Calculated properties

r2SCAN run on Ga₂Au₂ScY, thin film exposing the (112̄0) face, approximately 9 Å thick finished: WF = 4.32 eV
HSE06 run on chalcopyrite SnZnP₂, substitutional magnesium impurity at the tin site (MgSn), 1 of 10 replaced (remark: doubtful: it includes the strain energy of another functional's geometry) finished: ΔE_sub = 1.41 eV
r2SCAN+SOC run on Sr2IrZn in R3m, Zr substituting for Sr (site 1 of 2), 1 in 14 finished: electronic density of states near the Fermi level (within about 0.4 eV) = 0.610 states/eV per atom
r2SCAN run on Pd3NiSi4 in Pm finished: formation enthalpy = -0.48 eV per atom
PBEsol run on CrNb₂Ti₈Sb₅ in No. 5, substitutional tin impurity at the antimony site (SnSb) (next to 2 Nb and 8 Ti), 1 of 10 replaced finished: ΔE_sub = 0.48 eV
PBEsol+DMFT run on Fe₃MoHf₂ in No. 166 (remark: not the ground state) finished: maximum PM-phase persistent d-shell moment = 0.798 Bohr magnetons, largest instantaneous d-shell moment m_inst = 1.984 Bohr magnetons
HSE12s run on Ag5In in R32 finished: electronic density of states near the Fermi level (within about 0.4 eV) = 0.228 states/eV per atom
PBEsol run on (110) V₂Co₂O₇ surface in No. 12, 9.8 Å thick film finished: electronic density of states near the Fermi level (within about 0.2 eV) = 0.574 states/eV per atom, spin polarization P close to the Fermi level = -100 %, largest on-site spin moment = 2.442 Bohr magnetons
PBEsol run on (001) Al₅Ru₆Nb surface in No. 71, 12.7 Å thick film finished: WF = 4.77 eV
PET-OMat-S (machine-learned potential) run on CdBeSe₂ in No. 33 finished: B_0 = 57 GPa
r2SCAN run on TlSbTeO6 in P312, (11-20) surface, 5.3 Å film finished: surface energy = 0.73 J/m²
PBEsol run on Mo₂WSe₆, isolated sheet finished: length of lattice vector a = 3.268 Å, length of lattice vector b = 16.98 Å, thickness d from the bottommost to the topmost atom = 3.338 Å
PET-OMat-S (machine-learned potential) run on Be2Zn2TeS3 in Cm finished: shear sound speed (polycrystalline) = 2.979 km/s, θ_D from the mean sound velocity = 367.5 K
PET-MAD-S 1.6 (machine-learned potential) run on Ir₂BaBP in No. 107, neutral phosphorus vacancy defect (VP), 25-atom simulation cell, with respect to the elemental phases finished: ΔE_f = 2.17 eV
WC run on Al₂Mg₆Sr in No. 123, neutral magnesium vacancy defect (VMg) (site 1 of 3), periodic cell with 72 atoms finished: electronic density of states near the Fermi level (within about 0.4 eV) = 0.456 states/eV per atom
r2SCAN+SOC run on LaCu2P2 in P4/nmm (remark: doubtful: it includes the strain energy of another functional's geometry) finished: formation enthalpy = -0.81 eV per atom
r2SCAN run on Hf6MnVN2 in Amm2 finished: volume = 16.6 Å3/atom
r2SCAN+SOC run on HgSnS₂ in No. 2 (remark: doubtful: it includes the strain energy of another functional's geometry) finished: formation enthalpy = -0.31 eV per atom
BEEF-vdW run on Pd₇CaTa₈ in No. 38, far configuration finished: electronic density of states near the Fermi level (within about 0.4 eV) = 0.828 states/eV per atom
r2SCAN+rVV10 run on ThCaRb₂Se₄ in No. 10, neutral interstitial thorium (Thᵢ), periodic cell with 32 atoms (remark: doubtful: the moment doesn't fit the electron count, so bands are partly filled on this k-mesh) finished: cell spin magnetic moment = 1.861 Bohr magnetons, largest on-site spin moment = 0.276 Bohr magnetons
PBEsol run on (001) Ba₅As₂ surface in No. 15, 4.3 Å thick film finished: WF = 2.10 eV
PBEsol run on Ta3W4Mo in P4/mmm, Bi substituting for Ta (site 2 of 2), 1 in 12 finished: electronic density of states near the Fermi level (within about 0.4 eV) = 0.575 states/eV per atom
PBEsol run on (110) K₃BAs₂ surface in No. 15, 19.0 Å thick film finished: conduction band minimum below the vacuum level = 1.64 eV
SCAN run on AuTa₄SiC₂ in No. 187 finished: electronic density of states near the Fermi level (within about 0.4 eV) = 0.399 states/eV per atom